Simulation summary

crystal	space group	case	theory	remark	result
reduced-density amorphous InGaZnO₄ (ρ = 5.24 g cm⁻³)	-	O atom (bonded to 2 In and 1 Zn; 3.50 Å from the defect) at interstitial H (charge +1; as a hydroxyl; nearest metals Zn at 2.4 Å, Zn at 2.4 Å, Zn at 2.7 Å, In at 2.8 Å and Ga at 2.9 Å)	DFT (r2SCAN)	not checked against measurements; a learned potential made the glass; includes a lasting rearrangement of the glass; without the cell's charged background, about 0.2 eV higher per unit of positive charge; with the core hole its sign may differ	initial-state ΔBE(O 1s) vs. the O mean in the defect-free film -0.17 eV; O 1s BE shift (initial state only, same atom, defective minus pristine) 0.30 eV
the aqueous oxidation of the Si-Ge bond of SiH3-GeH3 (a cluster model of SiGe) by H2O2 with F⁻	-	3 further explicit waters, etchant at 1 mol/L, its parts already together, multistep oxidation	B3LYP-D4/C-PCM	this method missed its lab check; ωB97M-V's barriers for Ge and SiGe are far above those from measured etch rates	free energy difference at 25 °C between the two points that fix the ωB97M-V barrier (upper minus lower) 98.7 kJ mol⁻¹
NH₂/NH-terminated β-Si₃N₄(0001) (6.0 NH₂ nm⁻², 6.0 NH nm⁻²)	-	band of the antisymmetric N-C stretch of CH3 bonded to N (one mode per cell) at the reacting site after the step N-Hf(NH2)(NMe2)2* + NH3 → N-Hf(NH2)2(NMe2)* + HNMe2 (earlier: Hf(NMe2)4 binds at N-H and loses NMe2 as HNMe2, then NH3 replaces the grafted group's NMe2 with NH2, releasing HNMe2), 1.5 nm² supercell	rev-vdW-DF2	such values missed their lab check in r2SCAN+rVV10; the product may have lower forms	wave number (harmonic) 1147 cm-1
quartz (SiO₂)	#154	Cd_Si center, spin-2 center in the +2 charge state, symmetry close to C2	DD-PBE0 on HSE06 geometries	a lower, rearranged state exists; the ground state is unsure	summed spin population Σρ(Cd) 0.00 electrons; summed spin population Σρ(O) 4.05 electrons; summed spin population Σρ(Si) -0.05 electrons
monoclinic ZrO₂	#14	Sr_Zr–F_O pair, charge 0, spin 1/2, on the O site with 3 Zr at a mean 2.09 Å, about C1 symmetry, nucleus: Sr with 1 F at 2.30 Å and 6 O at 2.32 to 2.48 Å, part of the defect, 2.38 Å from the atom with the most spin	DD-PBE0 on HSE06 geometries	this charge is never the stable one; the isotropic part lacks core polarization	⁸⁷Sr Fermi contact constant a -16.9 MHz; b(⁸⁷Sr) (hyperfine convention A∥ = a + 2b) -5.32 MHz
hexagonal BN	-	Be_B–Be_B pair, defect charge +1, spin quantum number S = 3/2, quasi-C1 symmetry, lattice fixed at experiment	DD-PBE0 on HSE06 geometries	-	summed spin population Σρ(B) -0.11 electrons; summed spin population Σρ(Be) 0.01 electrons; summed spin population Σρ(N) 3.10 electrons
H-terminated diamond(100)-(2×1), one H per dimer atom	-	etch step (*C)2(*CH)CH + HF(g) → (*C)(*CH)CHF + *CH (HF breaking the C-C back bond), 1.01 nm² supercell	r2SCAN+rVV10	-	C-F distance at the transition state (a bond that the reaction forms) 1.97 Å; C-H distance at the transition state (a bond that the reaction forms) 1.11 Å; scissile F–H bond length in the transition structure 1.76 Å; TS bond distance of the C–C bond cleaved in the reaction 2.35 Å; lower bound on the imaginary frequency of the transition state 389 cm-1
oxidative addition reaction Pt(CH₃)₂(CO)₂ + GeH₄ → PtH(GeH₃)(CH₃)₂(CO)₂ in the gas phase	-	-	transition-state theory with Eckart tunneling on PBE0-D3(BJ)//ωB97X-D3(BJ)	the same calculation in ωB97M-V missed its lab check on rates; may be far slower at low pressure	log10 rate constant (cm3 molecule-1 s-1, 100 °C, high-P limit) -25.2; log10 rate constant (cm3 molecule-1 s-1, 200 °C, high-P limit) -22.8; log10 rate constant (cm3 molecule-1 s-1, 300 °C, high-P limit) -21.2; log10 rate constant (cm3 molecule-1 s-1, 400 °C, high-P limit) -20.0
H-passivated GaP(001) with a 2×2 reconstruction	-	reaction Ga(CH3)3(g) + H* → Ga(CH3)2* + CH4(g) (exchange with a surface group; the molecule's C atom bonds to the surface group's H atom, and the rest of the molecule stays on the surface) at a surface P atom, one hydrogen bonded to each dimer, in-plane cell area 1.18 nm²	HSE06-D3(BJ)//r2SCAN+rVV10	not checked against measurements	reaction energy ΔE, separated reactants → separated products -1.13 eV; E_rxn at the most stable site found (separated products vs. separated reactants) -1.49 eV; reaction energy from separated reactants to adsorbed products, before desorption -1.35 eV
Si0.5Ge0.5(100)-(2×1), with one H on each dimer atom, then modified (H replaced by Cl: 4.9 per nm²)	-	recoil ejection of Cl from the surface, kick along the outward normal to the Cl atom, which has 1 Cl-Ge bond to the surface and is outermost, 1.22 nm² cell at 0 K	DFT (r2SCAN)	not checked against measurements	unrelaxed removal energy of neutral Cl (all atoms fixed) 3.58 eV
the gas-phase protolysis NbH3Cp2 + CH3OH → NbH2(CH3O)Cp2 + H2	-	-	ωB97X-D3(BJ)	-	S(products) − S(reactants) at 298 K and 1 bar -37.5 J/(mol K); ZPE contribution to the enthalpy of reaction -17.8 kJ mol⁻¹
Zr in place of one Si atom 1.9 Å below the Co/Si-terminated CoSi2(110) surface	-	-	rev-vdW-DF2	-	vertical position of Zr above the clean surface's outermost atoms -1.75 Å; off-center displacement of Zr 0.12 Å; shortest Zr–Co distance 2.40 Å; shortest Zr–Si distance 2.74 Å; AIM atomic charge q_Zr 1.38 e; largest shift in a host atom's position 0.26 Å
third intermediate in the aqueous cleavage of the Si-Si bond of SiF3-Si(SiH3)2GeH3 (a cluster model of SiGe) by HF2⁻	-	3 further explicit waters, etchant at 1 mol/L, associative path; at this point: with the bond broken and a new group on the center	B3LYP-D4/C-PCM	-	Si-Si bond distance (bond to the leaving group) 4.646 Å
Si on N's site with added H near the interface of Si3N4 on the polar faces of GaN	-	in the GaN, 3.9 Å away from interface 1 with Si₃N₄, gallium face (0001)	hybrid DFT (HSE06)	one site in one model; its depth differs with its charge	net spin magnetic moment in charge state 0 0.00 Bohr magnetons
reaction Cu(hfac)(cod)* → Cu(hfac)* + cod* on Al-terminated θ-CuAl2(001) precovered with 21.9 Cu per nm²	-	1.83 nm² cell, cod: 1,5-cyclooctadiene, hfac: hexafluoroacetylacetonate	RPBE//rev-vdW-DF2	the barrier may be far too high, as the path may not begin at the reactant's lowest pose; counts from the reactant's rearranged layer; the top may be too high, as its layer is in a higher form than the reactant's; the layer is metastable; only an estimate, as no saddle converged	transition-state energy relative to the gas-phase reactant 0.63 eV
the gas-phase ion-pair formation e⁻ + Mo(C2Me2)(CO)5 → Mo(CO)5⁻ + MeC≡CMe⁺ + e⁻	-	C2Me2: 2-butyne	r2SCAN-D4//ωB97X-D3(BJ)	not checked against measurements	thermochemical threshold Eth(0 K) 7.97 eV
hydroxylated monoclinic HfO2(001), with 7.6 bridging OH per nm²	-	band of the bend of OH bonded to two Hf (the highest in wavenumber of 4 such; one mode per cell) at the reacting site after the step O-H* + MoO2Cl2 → O-MoO2Cl* + HCl, 1.1 nm² cell	r2SCAN+rVV10	such values missed their lab check in r2SCAN+rVV10; the product may have lower forms	wave number (harmonic) 1215 cm-1; harmonic wavenumber with deuterium substituted for hydrogen 879 cm-1
antipolar orthorhombic (Pbca) HfO₂ doped with 6.25 cat.% Ag, charge-compensated by oxygen vacancies on 4.69% of the O sites	-	fully relaxed Hf₃₀Ag₂O₆₁ supercell, one special quasi-random structure	r2SCAN+rVV10	-	average volume per cation 33.10 Å³
the reaction AlF* + H* → Al* + HF* on Rh(100)	-	-	optB88-vdW//rev-vdW-DF2	the same calculation in rev-vdW-DF2 missed its lab check; no saddle was found on the path; the top lies below the separated reactants or products	barrier along the proposed path, relative to the separately adsorbed reactants 2.07 eV
conversion of adsorbed HCHO to adsorbed HCO plus adsorbed hydrogen on Ru(0001) covered beforehand by 1.3 DMPD per nm²	-	1.59 nm² cell, dmpd: 2,4-dimethylpentadienyl	RPBE//rev-vdW-DF2	the clean surface's cell may differ in width	difference in gas-referenced transition-state energy between the covered and clean surfaces (covered − clean) 0.10 eV
bare wz-ZnO(101̄0)	-	ligand transfer O* + WOF4 → O-WOF3* + F*, which hands F to a top Zn atom (originally bonded to 3 O), surface unit cell of 1.34 nm²	r2SCAN+rVV10	-	Bader charge of the reacting Zn at the TS 1.32 e; Bader charge of the reacting O at the TS -1.16 e; Bader charge of the reacting W at the TS 3.14 e; Bader charge of the reacting F at the TS -0.76 e
a regular Si-O bond near the interface of SiO2 on Si0.75Ge0.25(001) strained to Si	-	0.8 Å into the amorphous SiO2 from interface 1, total charge 0, reaction: among the atoms of Si-O + HCl, a step that breaks Cl-H and forms Si-Cl and O-H	HISS	one path at one site in one model; not checked against measurements	initial-state energy relative to the isolated neutral site and gas-phase HCl 0.74 eV; EFS − E(site⁰) − E(HCl, gas) 2.04 eV
hexagonal TiB₂	#191	carbon hopping between interstitial positions	RPBE on rescaled r2SCAN geometries	not checked against measurements; one hop wasn't confirmed by a DFT saddle, so a barrier may be higher; reaching this path from the most stable site may cost more	migration barrier for 3D diffusion without ZPE correction 0.67 eV; energy barrier to diffusion in 3D with zero-point vibrational energy from r2SCAN 0.61 eV
fluorinated β-Ga₂O₃ (010) surface with an F coverage of 11.6 nm⁻²	-	ligand transfer F* + B(NMe2)3 → NMe2* + BF(NMe2)2, which hands NMe2 to a top Ga atom (originally bonded to 3 F and 2 O), surface unit cell of 1.37 nm²	r2SCAN+rVV10	not checked against measurements; the surface is metastable, as it has a lower form	initial-state adsorption energy E_ads (negative values indicate binding) -1.38 eV; overall reaction energy, separated reactants to separated products -1.16 eV; reaction energy from the separated reactants to the adsorbed products, before desorption -1.88 eV; product desorption energy 0.72 eV
C_O with added H near the a-HfO₂/a-In₂O₃ interface	-	6.4 Å deep in a-In₂O₃, measured from interface 1	hybrid DFT (HSE06)	one site in one model	net spin magnetic moment in charge state +5 0.00 Bohr magnetons
amorphous oxide of In and Ga in the atomic ratio 1:2	-	In atom (bonded to 6 O; 3.89 Å from the defect) at an O vacancy (charge 0; the missing O was bonded to 2 In and 1 Ga; nearest metals In at 1.6 Å, Ga at 1.8 Å, In at 2.7 Å, Ga at 3.0 Å and Ga at 3.3 Å)	DFT (r2SCAN)	such values missed their lab check, which had only other elements; a learned potential made the glass	¹¹⁵In C_Q -188 MHz; electric-field-gradient (EFG) asymmetry η 0.44
amorphous In-Ga-Zn oxide (In:Ga:Zn = 5:1:3)	-	metal with a share of the trapped electrons at interstitial H (charge -1; with two electrons trapped on metals)	HSE06 on r2SCAN geometries	such values missed their lab check, which had only other elements; a learned potential made the glass; most sites may ionize in a larger cell; some sites aren't minima in HSE06; most sites include a lasting rearrangement of the glass; most sites are probably less stable than at charge +1	mean abs(C_Q) of ¹¹⁵In bonded to 5 O (7 sites) 218 MHz
bare Ir(111)	-	band of the bend of OH bonded to two Ir (2 modes per cell) at the reacting site before the step OH* → O* + H* (earlier: OH is adsorbed alone), 1.0 nm² cell	r2SCAN+rVV10	not checked against measurements	infrared intensity I⊥ (per cell, field perpendicular to the surface plane) 60 km/mol
A-type La₂O₃	-	Oᵢ–Si_La pair, charge +2, spin 1/2, about Cs symmetry, nucleus: O with 1 O at 1.32 Å and 5 La at 2.58 to 3.20 Å, 1.32 Å from the atom with the most spin	DD-PBE0 on HSE06 geometries	-	¹⁷O Fermi contact term -30.4 MHz; axial component of the ¹⁷O hyperfine tensor, (A∥ − A_iso)/2 -63.9 MHz; ¹⁷O CQ -14.1 MHz; N↑ − N↓ in the atom's Voronoi cell 0.353 electrons
Si₃H₈* dissociation into SiH₃SiH₂SiH₂* and H* on Si-terminated NbSi₂(101̄2) with 6.5 preadsorbed Br atoms per nm²	-	1.53 nm² surface supercell	harmonic transition-state theory on optB88-vdW//rev-vdW-DF2	the same calculation in rev-vdW-DF2 missed its lab check on clean surfaces' barriers; the surface itself rearranges; the layer rearranges into a higher form than its reference, and a lower one may exist; the barrier may be far too high, as the top wasn't joined to the reactant; getting through the layer probably has a higher barrier; no saddle, as the path falls straight to the products	log10 of the reactive sticking coefficient at 300 °C, neglecting site blocking by the layer -6.0
hexagonal Ta₅N₆	#193	Hfᵢ center	DFT (r2SCAN)	not checked against measurements; the ideal crystal is unstable in this method; it pushes an atom of Ta off its site	dissolution energy of Hf, referenced to bulk Hf -0.28 eV
*MoCl₄ → *MoCl₃ + *Cl on NH*-precovered Mo(110), 10.7 NH* nm⁻²	-	1.12 nm² surface supercell	harmonic transition-state theory on rev-vdW-DF2	this method missed its lab check on clean surfaces' barriers; may be too fast, as any rise to the separated fragments isn't counted	log10 of the reactive sticking coefficient at 300 °C, neglecting site blocking by the layer 0.0